DFT results

As4Ca2HfTa (P2/m)
functional: DFT-r2SCAN
CIELAB lightness L*: 67
CIELAB a* (+ red, − green): 1
color parameter b*: 7
chroma C*: 7

Ag5Y2 (Ibam)
functional: DFT-r2SCAN
absorptive part of the interband relative permittivity at 0.5 eV: 86
absorptive part of the interband relative permittivity at 0.75 eV: 52
absorptive part of the interband relative permittivity at 1 eV: 40
absorptive part of the interband relative permittivity at 1.25 eV: 25
absorptive part of the interband relative permittivity at 1.5 eV: 17
absorptive part of the interband relative permittivity at 2 eV: 10

langasite-type Ba3O14P2TeZn3
functional: DFT-r2SCAN
bulk modulus B0: 88 GPa

K3PmS6Y2 (C2/m)
functional: r²SCAN+rVV10
electron density-of-states effective mass: 1.4 m₀
effective conduction band density of states (300 K): 4.2e+19 cm⁻³
energy separation between the two lowest conduction bands: 0.45 eV
hole effective mass: 0.93 m₀
density-of-states mass md* for holes: 1.7 m₀
effective density of states at the valence band edge at 300 K: 5.5e+19 cm⁻³

CoO6TeZn (P-31c)
functional: r²SCAN+U
zinc 3d occupation number per atom: 9.9
band center ε_3d − E_VBM of occupied Zn states: -4.15 eV
cobalt 3d occupation number per atom: 6.9
band center ε_3d − E_VBM of occupied Co states: -3.58 eV
tellurium 5s occupation number per atom: 0.7
band center ε_5s − E_VBM of occupied Te states: -9.54 eV

Ni2Pt6W (C2/m)
functional: DFT-r2SCAN
N_5d(EF) of W in states/(eV·W atom): 0.63
N_3d(EF) of Ni in states/(eV·Ni atom): 0.87
N_5d(EF) of Pt in states/(eV·Pt atom): 0.73

Sc8Ge3PTe4 (R-3m)
functional: DFT-r2SCAN
N_3d(EF) of Sc in states/(eV·Sc atom): 0.34
N_4s(EF) of Ge in states/(eV·Ge atom): 0.001
N_4p(EF) of Ge in states/(eV·Ge atom): 0.075
N_3p(EF) of P in states/(eV·P atom): 0.030
N_5s(EF) of Te in states/(eV·Te atom): 0.001
N_5p(EF) of Te in states/(eV·Te atom): 0.052

Ge2HfNb2Zr (I4mm)
functional: DFT-r2SCAN
dNN(Nb–Nb): 2.73 Å
shortest Zr–Ge distance: 2.78 Å
shortest Hf–Ge distance: 2.79 Å

GaRhSc4Zn2 (R-3m)
functional: DFT-r2SCAN
real dielectric function ε1(633 nm): 0.80
dielectric loss factor ε″ at 633 nm wavelength: 15

Ba2MnPtO6 (P-3m1)
functional: r²SCAN+U
effective mass of holes in the a–b plane: 5.6 m₀
mh* along c: 1.8 m₀

Cl6Cr2Rb (P-31m)
functional: r²SCAN+U+rVV10
me* in the ab plane: 9.4 m₀
conduction-band effective mass along c: 33 m₀

Br6Co2RbTl (C2/c)
functional: r²SCAN+U+rVV10
magnitude of the Co spin magnetic moment with spin-orbit coupling: 2.58 μ_B